Within DFT-PBEsol, the (11-20) surface of Ag3Cu (space group R-3m) (5.6 Å film) is found to have a workfunction of 4.30 eV. The (10-10) surface of GaLaNi2 (space group R-3m) (12.0 Å film) was studied in DFT-HSE06, where its computed VBM–CBM gap equals 0.00 eV. Within DFT-r2SCAN, Ga3Hf2Tl6Zr (space group Fmmm) is found to have a formation energy from the elements of 0.05 eV atom⁻¹. Within DFT-r2SCAN, H substituting for O in rock-salt BaO (space group Fm-3m) (1 in 16) (remark: doubtful) is found to have a total spin moment ms of the cell of 0.000 μ_B and a max. atomic spin moment ms of 0.000 μ_B.